First-principles data

r2SCAN run on tetragonal Rb3IrO4 (space group I4/mmm, No. 139) finished: volume = 20.0 Å³/atom
r²SCAN+rVV10 run on hexagonal TiAuGa (space group P6_3/mmc, No. 194) finished: volume = 16.2 Å³/atom
rev-vdW-DF2 run on tetragonal LiBiTe2 (space group I4_1/amd, No. 141) finished: volume = 29.8 Å³/atom
r²SCAN+rVV10 run on tetragonal Ca2Ti2P2H (space group I4/mmm, No. 139) finished: volume = 16.9 Å³/atom
r2SCAN run on orthorhombic TaNbSn (space group Pnma, No. 62) finished: volume = 19.0 Å³/atom
r2SCAN run on BaAg2Pb (space group Pmmn) finished: volume = 28.9 Å³/atom
r2SCAN run on Na4AuTl (space group Fmmm) finished: volume = 26.3 Å³/atom
r2SCAN run on Pt5SnGe (space group P4/mmm) finished: volume = 16.4 Å³/atom